crystal, case, method, remark, result
unmodified HfO₂(-111) in the monoclinic phase, "ordered monolayer of the carboxylic acid C13H10O2 (R-COOH → RCOO* + H*, R = biphenyl-4-yl, H* on a surface anion), coverage 4.58 molecules nm⁻², 2 per surface cell", optB88-vdW on rev-vdW-DF2 geometries, this kind of calculation missed its lab check; such changes were mostly too negative, "vacuum level shift ΔE_vac on coating, excluding band bending -2.14 eV"
pristine (0001) facet of Ru, "ordered monolayer of the amine C6H7N (R-NH2 → RNH2*, R = phenyl), coverage 3.17 molecules nm⁻², 1 per surface cell", rev-vdW-DF2, this kind of calculation missed its lab check; such changes were mostly too negative, work function change upon coating -2.05 eV